{"formula": "Al3N2Sb", "sg": "#156", "xc": "PET-OMAD-S (machine-learned potential)", "ΔE_f [eV per atom]": -0.79}